Computed values

| Formula | Symmetry | Method | Lowest zone-center optical phonon frequency (negative if imaginary) [1/cm] |
|---|---|---|---|
| WSiC2 | R3m | PET-OMAD-S (machine-learned potential) | 130.4 |
| W2MoSi4Ge2 | C2 | GGA-PBE | 130.2 |
| monoclinic CdSnO₃ | C2/m | GGA-PBE | 65.12 |
| In2TeSe | R3m | PBE+D3(BJ) | 35.80 |
| tetragonal PbSn₄Se₅ | I4/mmm | PET-OMat-S (machine-learned potential) | -41.69 |
| monoclinic ordered Mg₀.₅Zn₀.₅Cl₂ | C2/m | PET-OMAD-S+D3(BJ) (machine-learned potential) | 89.33 |
| Ta3Ge4Si2 | C222 | SevenNet-l3i5 (machine-learned potential) | 101.4 |
| monoclinic ordered Ta₀.₅Nb₀.₅Ga₃ | C2/m | PET-MAD-S 1.6 (machine-learned potential) | 93.67 |
| trigonal CoCu | P3̄m1 | MEAM (force field) | 88.82 |
| WMoSi4 | Cmme | PET-MAD-S 1.6 (machine-learned potential) | 132.6 |
| orthorhombic PtNiGeSi | Pmn2₁ | PET-OMat-S (machine-learned potential) | 67.48 |
| rhombohedral Li₂TaNbO₆ | R3̄ | GGA-PBEsol | -93.28 |
| monoclinic CoNiSe₄ | P2/m | GGA-PBEsol | 93.97 |
| Mg2AsI | R3m | GGA-PBEsol | 39.82 |
| NiVTe4 | P21/m | PET-OMat-S (machine-learned potential) | 26.11 |
| trigonal CdZn₂SeTe₂ | P3m1 | Stillinger-Weber (force field) | 50.48 |
| TaNbAl6 | C2/m | SevenNet-0 (machine-learned potential) | 82.23 |
| Mg4InSb | R-3m | MACE-MPA-0 (machine-learned potential) | 47.63 |
| trigonal In₃NPSb | P3m1 | PET-OMAD-S (machine-learned potential) | 33.80 |
| TiTa2NbC4 | R3m | PET-OMAD-S (machine-learned potential) | 92.11 |
| hexagonal RhCo | P6̄m2 | GGA-PBEsol | 160.8 |
| NiTiCl6 | R3 | MACE-MPA-0+D3(BJ) (machine-learned potential) | 95.16 |
| hexagonal Ti₄CdAlC₂ | P6̄m2 | GGA-PBEsol | 77.92 |
| monoclinic Cd₃HgS₂Se₂ | Cm | PET-OMAD-S+D3(BJ) (machine-learned potential) | 16.97 |
| trigonal HfTaNbC₃ | P3m1 | GGA-PBEsol | 113.4 |
| rhombohedral VGe₂Sb | R3m | DFT-LDA | 86.18 |
| rhombohedral Cd₃HgZnTe₅ | R3m | GGA-PBE | 18.21 |
| V2CO | R-3m | SevenNet-l3i5 (machine-learned potential) | 240.4 |
| tetragonal CoPdNi | I4mm | MACE-MPA-0 (machine-learned potential) | 127.8 |
| trigonal CaAl₂PbSi | P3m1 | GGA-PBE | 62.19 |
| CoCu2 | I4/mmm | EAM (force field) | 150.2 |
| trigonal Cu₂InGaO₄ | P3̄m1 | MACE-MPA-0 (machine-learned potential) | 44.71 |